{"compound": "Zr2NiIn", "space_group": "P4/mmm", "method": "HISS", "remark": "without LO-TO splitting", "ω_max(Γ) [cm-1]": 187}
{"compound": "MoWBa2O8", "space_group": "I-4, #82", "method": "DFT (PBEsol)", "average electron effective mass [m₀]": 1.88}
{"compound": "Zn3BaSi", "space_group": "I4mm, #107", "method": "SCAN", "formation energy [eV atom⁻¹]": -0.3}
{"compound": "Cd2ZnO3", "space_group": "Cc, #9", "method": "DFT (r2SCAN)", "atomic volume [Å3/atom]": 15}